First-principles data

crystal & system & functional & d(C–H) at the transition state for the bond being cleaved [angstrom] & transition-state imaginary-mode wavenumber with immobile slab atoms, sign dropped [cm-1] & net adsorbate charge at the transition state from Bader analysis [e] & ZPE correction to the forward barrier [eV] \\
\hline
reaction dmbd* → CH3C(CH)C(CH2)CH3* + H* on Ru(10-11) & dmbd: 2,3-dimethylbutadiene & rev-vdW-DF2 & 1.57 & 917 & -0.65 & -0.20 \\
reaction MoH2Cp2* → MoH2(cyclo[CCHCHCHCH])(Cp)* + H* on Mo(110) precovered with 4.6 H per nm² & slab cell with a surface area of 1.75 nm² & rev-vdW-DF2 & 1.52 & 1125 & -1.55 & -0.20 \\
CH$_{2}$CHCHCH$_{2}$(ads) → CH$_{2}$CHCCH$_{2}$(ads) + H(ads) on the Ir(111) surface & - & rev-vdW-DF2 & 1.44 & 644 & -0.21 & -0.15 \\
cyclo[C(CH$_{2}$)CHCHCHCH]_ads → cyclo[C(CH)CHCHCHCH]_ads + H_ads at the rhodium (111) surface & - & rev-vdW-DF2 & 1.65 & 802 & -0.28 & -0.17 \\